[r2SCAN+rVV10] otherwise hydrogen-terminated Si(001) 2x1 surface, reaction SiH2Cl2(g) → SiHCl2* + H* (dissociative adsorption; SiHCl2 goes to the Ge atom and H to the Si atom) at the two atoms of one dimer (bare Si and bare Ge), 2.36 nm² surface cell: length of the newly formed Si-Ge bond in the product = 2.36 Å, length of the newly formed H-Si bond in the product = 1.49 Å
[r2SCAN+rVV10] Ge(111) surface covered with adsorbed hydrogen, reaction SiH2Cl2(g) + H* → SiH2Cl* + HCl(g) (exchange with a surface group; the two bonds swap partners) at a surface Ge atom, 1.25 nm² surface cell: length of the newly formed Si-Ge bond in the product = 2.37 Å